DFT results

B-Nb₂O₅ (space group C2/c), substitutional B on the O site (B_O), occupying the 8f lattice site, whose first shell has 2 niobium atoms at 1.94 Å on average, under growth best suited to forming it, with element-referenced chemical potentials of -1.87 eV (boron) and -3.19 eV (oxygen); r2SCAN with HSE06 band edges (remark: a lower state may be missing; not checked against measurements); defect formation energy of the +4 charge state for EF at the valence band edge: -10.70 eV
baddeleyite-type HfO₂, Fe interstitial (Feᵢ), total magnetic moment 3 μB for q = +3 and 4 μB for q = +2; HISS (remark: a lower electronic state was found; such values missed their lab check); vertical emission energy for radiative electron capture at charge state +3: 2.92 eV; vertical excitation energy from the defect level to the CBM, initial charge state +2: 5.90 eV